When C on O's site next to Mg on Hf's site in monoclinic HfO2 in P21/c (in its lowest form at each charge) is calculated with DFT (r2SCAN) (remark: the supercell may bias an open shell's anisotropy; not checked against measurements), the dE_f/dε_∥ ((001) biaxial strain, tension positive, charge state +1, E_F = E_VBM) is 14 meV/% and the dE_f/dε (uniaxial stress ∥ [100], tensile ε > 0, q = +1, E_F = E_VBM) is -52 meV/%.
We ran RPBE//r²SCAN+rVV10 on the etch step (*N)2SiF2 + CHF3(g) → (*N)SiF3 + *N(CHF2) (CHF3 breaking the Si-N back bond; once the site has reacted with 1 HF) on Si₃N₄ (amorphous, surface F: 4.3 nm⁻², surface NH: 4.3 nm⁻²) (at the Si that starts bonded to F at 1.58, F at 1.58, N at 1.72 and N at 1.74 Å, whose 1.72 Å bond breaks, 1.16 nm² cell) (remark: not checked against measurements; its edge-sharing tetrahedra may be unusually reactive; one patch of a glass that a learned potential made; one site of one small amorphous model; the surface is metastable, as it has a lower form) and found that its product energy minus the sum of the isolated reactant energies is 0.02 eV.
When Sb-substituted wurtzite GaN (25% cation-site substitution) (stress-free, one quasi-random Ga36Sb12N48 cell) is calculated with HSE06 on r²SCAN+rVV10 geometries (remark: this method missed its lab check), the theoretical band gap (counting any defect levels) is 1.20 eV.
When the reaction Si-O + HBr → Si-Br + H-O of one molecule with one Si-O bond in porous OSG low-k dielectric (SiCOH) with Si:CH3 = 3:2 (represented by Si₂₇C₁₈O₄₅H₅₄) (at one 1.62 Å bond picked as typical, with the attacked Si bonded to 4 O, and the leaving O to 2 Si at an angle of 141° to the bond) is calculated with r²SCAN on r²SCAN+rVV10 geometries (remark: the same calculation in r2SCAN+rVV10 missed its lab check on reaction energies; the glass is a bond-switching model), the energy of reaction from the separated gas molecule and glass, negative when energetically favored is 0.33 eV.
We ran harmonic transition-state theory on optB88-vdW//rev-vdW-DF2 on the reaction Al(Me-amd)Cl2* → AlCl2* + Me-amd* on Al/Sc-terminated Al3Sc(111) (Me-amd: N,N'-dimethylacetamidinate) (remark: the same calculation in rev-vdW-DF2 missed its lab check on barriers; a pose with a barely broken bond is lower) and found that its 200 °C forward rate constant, log10(k/s⁻¹) is 8.4, its 300 °C forward rate constant, log10(k/s⁻¹) is 9.0 and its 400 °C forward rate constant, log10(k/s⁻¹) is 9.5.
We ran ωB97M-V//ωB97X-D3(BJ) on the dissociation of GeHCl₂⁻ into GeHCl and Cl⁻ in the gas phase (remark: not checked against measurements) and found that its energy change on dissociation at 0 K is 1.99 eV.
We ran DFT (r2SCAN) on a Si dangling bond (three C back bonds) near the interface of SiO₂ with the polar faces of 4H-SiC (0.8 Å into the 4H-SiC from interface 1, the Si face, (0001), of 4H-SiC against SiO2, total charge -1, reaction: Si-H → H in one of that atom's back bonds) (remark: one path at one site in one model; the bonds that change differ from those named; only H's modes are counted; the same calculation in HSE06 missed its lab check) and found that its zero-point energy correction to the forward activation energy, with hydrogen is -0.075 eV, its zero-point energy contribution to the forward reaction barrier for deuterium is -0.053 eV, its ΔZPE‡_rev (H) is -0.086 eV, its zero-point contribution to the barrier of the back reaction with deuterium is -0.061 eV, its ZPE(final state) − ZPE(initial state), H isotope is 0.011 eV and its zero-point energy contribution to ΔE of reaction, with deuterium is 0.007 eV.
We ran PBE0-D3(BJ)/SMD//B3LYP-D4 on the aqueous process that converts HF + Zn(OH)(OSn(OH)₃)(H₂O)₂ to Sn(OH)₄ + ZnF(OH)(H₂O)₂ (undissociated molecules at 1 mol/L in pure water, no explicit solvent) (remark: checked against only a few measurements; the continuum hydrates HF too weakly) and found that its free-energy change ΔG from reactants to products at 25 °C is -50.2 kJ mol⁻¹.
We ran RPBE//rev-vdW-DF2 on SiF₄* on Ru(0001) (remark: the same calculation in rev-vdW-DF2 missed its lab check) and found that its energy of adsorption (negative = exothermic) is 0.13 eV and its formation energy relative to HF(g), SiH₄(g) and H₂(g) is -4.50 eV.
We ran hybrid DFT (HSE06) on Te on O's site in monoclinic ZrO2 in P21/c (on the O site with 3 Zr neighbours at a mean 2.09 Å, net spin 0 μB at charge +2 and 1 μB at charge +1, in a metastable form at charge +1) (remark: it has rearranged away from the named sites; one charge is never the lowest (negative U); such energies were too low in their lab check) and found that its vertical luminescence energy for conduction-band electron capture, initial defect charge +2 is 0.41 eV and its vertical excitation energy from the defect level to the CBM, initial charge state +1 is 3.46 eV.
We ran HSE06 ΔSCF on r²SCAN+rVV10 geometries on an N atom (in C6H18HfN3; bonded to 2 C and Hf) of the adsorbed product of the step Hf(NMe2)4 → Hf(NMe2)3* + NMe2* on bare (101̄0) facet of hexagonal wurtzite ZnO (coverage 0.75 per nm²) (remark: its lab check passed, but had no case like this; the product may have lower forms) and found that its N 1s XPS binding energy referred to the vacuum level of the surface before adsorption and calibrated to a single measured peak is 402.90 eV.
We ran transition-state theory on r²SCAN+rVV10 on the reaction MeSH → CH3S* + H* (by C-H scission, with the H going to the surface's N; MeSH = methanethiol) on clean TiN(100) (1.16 nm² cell, gas at 10 Pa) (remark: this method missed its lab check on sticking probabilities; the product can fall back, so it assumes a further step that takes 1 s; with estimated vibrations) and found that its log10(r_net / s⁻¹) per site at 150 °C, competing reactions neglected is -15.0, its log10(r_net / s⁻¹) per site at 250 °C, competing reactions neglected is -14.6, its log10(r_net / s⁻¹) per site at 350 °C, competing reactions neglected is -14.2 and its log10(r_net / s⁻¹) per site at 450 °C, competing reactions neglected is -13.9.
We ran PBEsol on r²SCAN+rVV10 geometries on N-doped 180° (010) domain wall (N on the O site) in the polar orthorhombic Pca2_1 phase of Hf₀.₅Zr₀.₅O₂ (with the tetragonal pattern kept and the polar layers in register, cations ordered in planes that alternate along c, charge -1, defect at (0.25, 0.75, 0.25) of the non-polar parent's cell, 3-fold O site, one defect per 53 Å² of wall) (remark: not checked against measurements; the wall slides freely from some places; the wall is held partway through a step, so it depends on the defects' spacing; uncorrected for its images' field, which can attract the wall) and found that its energy of attraction between the defect and the domain wall (negative if they repel) is 0.272 eV.
We ran HSE06-D3(BJ)//r²SCAN+rVV10 on the etch reaction 1/2 In2O3(s) + 3 CH3OH(g) → In(OCH3)3(g) + 1.5 H2O(g) of bulk In2O3 in Ia-3 (remark: only r2SCAN+rVV10 has a lab check's verdict) and found that its overall reaction energy per removed atom is 2.81 eV.
We ran DFT (LDA) on TiO₂ in the rutile structure ((111) film at +3% biaxial strain, space group Cc, the ideal rutile cell's axes a ≤ b, single domain at 0 K and fixed strain) (remark: the same calculation in r2SCAN+rVV10 missed its lab check; functionals disagree on how polar it is; the cell is polar, so this may be a frozen ferroelectric's response; undoped rutile TiO2 comes out much too soft) and found that its smallest eigenvalue of the static dielectric tensor is 117, its second-largest principal static dielectric constant is 180 and its largest principal component of the total (electronic + ionic) static dielectric tensor is 890.
We ran DFT (r2SCAN) on a single Cl atom inserted into amorphous Ti₄₂Si₈N₅₀ (in one cell, at the highest saddle of the easiest endless path, with nearby atoms Ti 2.24, Ti 2.37, Si 2.44, Ti 2.47, N 2.57 Å away, without zero-point energy) (remark: not checked against measurements; a most stable site has a host atom moved to another place, and a lower one may have been missed; for H in metallic glasses such barriers are mostly above the measured ones; a learned potential made the glass) and found that its activation barrier for diffusion is 3.48 eV.
When solid C2H10BN (SMILES [BH3-][NH+](C)C) (molecular crystal, space group P21/c, 4 formula units per primitive cell) is calculated with r²SCAN-D4//rev-vdW-DF2 (remark: the same calculation in rev-vdW-DF2 missed its lab check on differences between like compounds), the sublimation energy excluding zero-point and thermal contributions is 77.2 kJ mol⁻¹, the Δ_subH at 298 K is 71.8 kJ mol⁻¹ and the D4 term of the sublimation energy excluding zero-point and thermal effects is 21.2 kJ mol⁻¹.
When the reaction NH2* + H2S → SH* + NH3 (surface group's replacement) on NH₂/H-terminated AlN(101̄0) (one NH₂ per surface Al, one H per surface N) (0.93 nm² cell) is calculated with HSE06-D3(BJ)//r²SCAN+rVV10 (remark: not checked against measurements), the activation barrier (from an intermediate) is 1.10 eV, the relative energy of the TS (separated reactants = 0) is 0.50 eV, the reverse barrier from the adsorbed products is 1.23 eV and the effective activation barrier E_eff (maximum height of any state above any preceding state, desorption included) is 1.10 eV.
When the reaction Si-H* + aniline → Si-NHPh* + H2 on hydrogen-terminated silicon (110) surface with one H atom on each topmost Si (1.25 nm² cell) is calculated with r²SCAN+rVV10, the r(N–Si) for the bond formed, product structure is 1.74 Å.
When the reaction CH3C(C)OH* → CH3C(C)O* + H* on Ru/Si-terminated CsCl-type RuSi(110) is calculated with harmonic transition-state theory on RPBE//rev-vdW-DF2, the 200 °C forward rate constant, log10(k/s⁻¹) is 8.9, the 300 °C forward rate constant, log10(k/s⁻¹) is 9.7, the 400 °C forward rate constant, log10(k/s⁻¹) is 10.3 and the log10 of the reverse rate coefficient in s⁻¹ per surface site at 300 °C, for unit coverages of the reacting species is 10.4.
We ran rev-vdW-DF2 on the reaction Si2Cl6* → SiCl2SiCl3* + Cl* on Si-terminated CoSi2(111) precovered with 2.0 Co(Cp) per nm² (1.49 nm² cell) (remark: this method missed its lab check on clean surfaces' barriers; the barrier may be too low, as DFT didn't follow the whole path) and found that its barrier height from the adsorbed reactant to the transition state is 0.81 eV, its reverse activation energy relative to the separately adsorbed products is 2.42 eV and its TS energy vs. gas-phase reactant is 0.20 eV.
When a single Rh adatom on α-cristobalite SiO2(101) with 4.9 F per nm² (unreacted with the surface) is calculated with r²SCAN+rVV10 (remark: this method missed its lab check; an atom lies within the surface), the energy required to remove the adatom from the surface to vacuum as a free atom is 0.87 eV.
We ran transition-state theory on r²SCAN+rVV10 on one HCl molecule in amorphous SiCN:H with a hydrogen content of 21 at.% (simulation cell Si₄₆N₃₂C₂₆H₂₈) (at one cell's bottleneck, in a ring of 11 Si, 5 C and 6 N atoms, centred 1.77 Å from the nearest atom of the undisturbed glass, closest contact H to H 1.42 Å) (remark: not checked against measurements; the glass is a bond-switching model; for the intact gas, which may also react with the glass; uncertain by an order of magnitude or more; a real film may be far more permeable) and found that its decimal logarithm of the permeability P (mol m⁻¹ s⁻¹ Pa⁻¹) of that simulation cell in the dilute-gas limit at 200 °C is -24.6 and its decimal logarithm of the permeability P (mol m⁻¹ s⁻¹ Pa⁻¹) of that simulation cell in the dilute-gas limit at 400 °C is -21.7.
When one Y atom on free-standing graphene with a four-atom hole (one C and its three neighbours) is calculated with RPBE on r²SCAN+rVV10 geometries (remark: not checked against measurements; leaving the opening costs more), the barrier to cross the sheet from its most stable binding site is 0.61 eV.
When bilayer α-In₂Se₃ with oppositely polarized layers (tetrahedral sides inward) in AcBbA BcCaB registry (at -2% biaxial strain, sites lettered from the bottom, anions in capitals) is calculated with DFT (LDA) (remark: not checked against measurements; a layer's own planes slip at some shifts, so it may keep its form only by symmetry), the interlayer spacing d (between the facing atomic planes) is 2.932 Å, the electrostatic potential difference (vacuum above minus vacuum below) is -19.6 mV, the wavenumber of the rigid-layer shear mode is 12.2 cm^-1, the ω_LBM (rigid layers) is 22.0 cm^-1 and the mean on-site electrostatic potential of the top layer with respect to that of the bottom layer is -21.3 mV.
We ran DFT (r2SCAN) on an O atom (bonded to 1 In, 1 Ga and 1 Zn at 1.83 to 2.14 Å) in amorphous indium gallium zinc oxide with an atomic ratio of In:Ga:Zn = 2:1:1 (defect-free, quenched sample 5) (remark: such values missed their lab check; a learned potential made the glass) and found that its ¹⁷O quadrupolar coupling constant C_Q is 6.47 MHz and its quadrupolar asymmetry parameter η_Q is 0.34.
When the reaction Mo(PhEt)2(g) + 16 HCOOH(g) → Mo(s) + 32 CO(g) + 26 H2(g) (PhEt: ethylbenzene) is calculated with CCSD(T) with measured sublimation enthalpies, the reaction enthalpy at 298 K is 23.20 eV.
We ran binary-encounter-Bethe (BEB) theory on Hartree-Fock orbitals with an ωB97M-V threshold on gaseous SeO2F (name: fluorodioxoselenium) (remark: not checked against measurements; its ionization threshold is unsure) and found that its σ_ion (total, electron impact, 100 eV) is 6.07 Å², its σ_ion (total, electron impact, 200 eV) is 5.39 Å², its σ_ion (total, electron impact, 500 eV) is 3.45 Å² and its σ_ion (total, electron impact, 1000 eV) is 2.17 Å².
We ran transition-state theory on HSE06-D3(BJ)//r²SCAN+rVV10 on the ligand transfer F* + AlCl3 → Cl* + AlFCl2, which hands Cl to a top Zr atom (originally bonded to 6 F) on β-ZrF4(100) (1.54 nm² cell) (remark: r2SCAN+rVV10 missed its lab check on barriers; a higher saddle may lie on the way; a lower path may exist; the products lie above the transition state) and found that its common logarithm of the elementary-step rate constant in s⁻¹ at 150 °C, referenced to the adsorbed state is 11.8, its common logarithm of the elementary-step rate constant in s⁻¹ at 250 °C, referenced to the adsorbed state is 12.0 and its common logarithm of the elementary-step rate constant in s⁻¹ at 350 °C, referenced to the adsorbed state is 12.1.
We ran LAK on La_Al in the Mo(110)/a-Al₂O₃/Mo(110) stack with 6.2 excess O per nm² (5.5 Å from the electrode's outer plane at interface 1, in the amorphous Al2O3, at a site bonded to 5 O, 8.9×10¹³ per cm²) (remark: one site in one model; the defect moves or rebonds away from this site; includes a wider rearrangement of the stack; not checked against measurements) and found that its formation energy at the electrode's Fermi level (against double hcp La and fcc Al) is -0.39 eV.
We ran LAK on r²SCAN geometries on a Zn atom (bonded to 4 O; to 5 O without the defect; 2.37 Å from the defect) at an O vacancy holding two H (charge 0; as two H on metals; the missing O was bonded to 1 In and 2 Zn; nearest metals Zn at 2.2 Å, In at 2.2 Å, Zn at 2.4 Å, In at 2.9 Å and Zn at 3.2 Å) in amorphous indium gallium zinc oxide with an atomic ratio of In:Ga:Zn = 2:1:3 (remark: such values missed their lab check; a learned potential made the glass) and found that its QCC C_Q for Zn-67 is 56.9 MHz.
We ran r²SCAN-D4/SMD//B3LYP-D4 with no outer waters on the aqueous speciation reaction [Ta(C₃H₂O₄)(OH)₃(H₂O)] + C₃H₄O₄ = [Ta(C₃H₂O₄)(C₃H₃O₄)(OH)₂(H₂O)] + H₂O (ligand, in any protonation state: malonate) (remark: not checked against measurements, and ωB97M-V/SMD's mean absolute error on binding constants is 8.1 log units) and found that its logarithm of the equilibrium constant (log_10 K) at 25 °C is -2.8.